Q: What does DD-r²SCAN give for interstitial B (B_i) in m-hafnium(IV) oxide (lowest-energy configuration for each charge state) (remark: not checked against measurements)?
A: The transition level above valence band (+3/+1) is 4.35 eV, the pressure coefficient of the transition level's height above the valence band (+3/+1) is -1 meV/GPa and the pressure coefficient of the transition level's depth below the conduction band (+3/+1) is 9 meV/GPa.

Task: estimate the r²SCAN result for the vacancy-As pair (VC–AsSi) in 4H-carborundum (lowest-energy configuration for each charge state) (remark: not checked against measurements).
Answer: transition level above valence band (0/-1) 2.05 eV, pressure coefficient of the transition level's height above the valence band (0/-1) -1 meV/GPa and pressure coefficient of the transition level's depth below the conduction band (0/-1) 3 meV/GPa

Task: estimate the r²SCAN result for P on Si's site next to a vacancy of O in α-quartz SiO2 in P3221 (net spin 0 μB at charge +3 and 1 μB at charge +2, in a metastable form at charge +2) (remark: it has rearranged away from the named sites; the pair isn't bound at some charges; an unsure charge correction; this method missed its lab check).
Answer: transition level above valence band (+3/+2) 2.25 eV and transition level below conduction band (+3/+2) 4.36 eV

Task: estimate the HSE result for a N-for-O substitution (NO) in InGaZnO4 (indium gallium zinc oxide) in P2/m, no. 10 (ordered-cation cell, O site, neighbours 3 In + 1 Zn, d_avg = 2.12 Å, M = 1 μB (q = +4), M = 2 μB (q = +3), metastable at q = +3) (remark: it has rearranged away from the named sites; one charge is never the lowest (negative U); an unsure charge correction).
Answer: transition level above valence band (+4/+3) 2.44 eV and transition level below conduction band (+4/+3) 0.58 eV

Q: What does HSE give for a through-layer Se divacancy on neighbouring sites of the two faces of free-standing single-layer 1T-SnSe2 (remark: such values missed their lab check)?
A: The transition level above valence band (+2/+1) is 0.18 eV, the transition level below conduction band (+2/+1) is 1.34 eV, the transition level relative to the vacuum level (+2/+1) is -6.40 eV, the transition level above valence band (+1/0) is 0.71 eV, the transition level below conduction band (+1/0) is 0.81 eV and the transition level relative to the vacuum level (+1/0) is -5.87 eV.

Task: estimate the r²SCAN result for one N atom replacing one O atom in amorphous In-Ga-Zn oxide (In:Ga:Zn atomic ratio 2:1:3) (at an O site originally bonded to Ga at 1.86 Å, Zn at 1.95 Å, Ga at 1.95 Å) (remark: a learned potential made the glass; not checked against measurements, and a related check on crystals missed; one site in one model).
Answer: transition level above valence band (+1/-1) 0.56 eV

Q: What does r²SCAN give for the N-N pair (NO–NO) in hexagonal lanthanum sesquioxide in P-3m1, no. 164 (lowest-energy configuration for each charge state) (remark: the pair may not be bound; not checked against measurements)?
A: The transition level above valence band (+2/-2) is 2.23 eV, the pressure coefficient of the transition level's height above the valence band (+2/-2) is -16 meV/GPa and the pressure coefficient of the transition level's depth below the conduction band (+2/-2) is 17 meV/GPa.

Task: estimate the G0W0 from r²SCAN + r²SCAN relaxation energies result for a C-for-N substitution (CN) in alpha-trisilicon tetranitride in P31c, no. 159 (2a site, CN = 3 (Si), d_avg = 1.73 Å) (remark: the host's gap may be too narrow; not converged with the cell's size; not checked against measurements).
Answer: transition level above valence band (+1/0) 1.73 eV and transition level above valence band (0/-1) 2.91 eV

Task: estimate the HSE result for a B-for-Al substitution (BAl) in ScAl7N8 in Cm, no. 8 (alloy with ordered site occupancy, 4b crystallographic site with 4 adjacent nitrogen atoms, 1.89 Å away on average) (remark: a charge may not be stable; the host's gap may be too narrow).
Answer: transition level above valence band (0/-1) 5.34 eV and transition level below conduction band (0/-1) 0.03 eV

Q: What does r²SCAN give for a Cu substitutional (CuSi) in Si (elemental silicon) (lowest-energy configuration for each charge state) (remark: the spin is unsure)?
A: The transition level above valence band (0/-1) is 0.30 eV, the pressure coefficient of the transition level's height above the valence band (0/-1) is -5 meV/GPa and the pressure coefficient of the transition level's depth below the conduction band (0/-1) is -13 meV/GPa.
As measured, Si (Fd-3m) has a defect level above the valence band of 0.24 eV (for Cu, acceptor, atomic configuration uncertain, Hall effect or DLTS).

Task: estimate the dielectric-dependent range-separated hybrid r²SCAN result for NH3 on S's site in free-standing monolayer 2H-MoS2 (remark: such values missed their lab check).
Answer: transition level above valence band (+2/+1) -0.14 eV, transition level below conduction band (+2/+1) 2.89 eV and transition level relative to the vacuum level (+2/+1) -6.80 eV

Task: estimate the r²SCAN+rVV10 on r²SCAN geometries result for amorphous SiO2 with one added Al atom (averaged over cells with only the lowest-energy site of each counted) (remark: not checked against measurements; a learned potential made the glass).
Answer: transition level above valence band (+3/+1) 1.62 eV and transition level above valence band (+1/0) 4.09 eV